Computed values

ordered ZnS₀.₃₇₅Te₀.₆₂₅ (Pm), substitutional Al impurity at the Zn site (site 6 of 8), on 1 of 16 sublattice sites by HSE06 → ΔE_sub 1.12 eV
VNiGa (I4mm), (1 1 0) surface plane, 3.8 Å thick by LDA (remark: doubtful: it includes the strain energy of another functional's geometry) → surface energy 2.29 J/m^2
SrTeO₄ (strontium tellurate) (C2/c) by N12 → total (electronic + ionic) dielectric constant 11.2
Ni₄ZnO₅, (001)-oriented film, ≈7-Å-thick layer, film plane {110} in the underlying cubic frame, outermost Ni exchanged for Mn by PBEsol → electronic DOS in a window of about ±0.2 eV centered on the Fermi energy 0.368 states/eV per atom, near-E_F spin polarization 28.55 %, largest local spin magnetic moment μ_spin 3.993 μB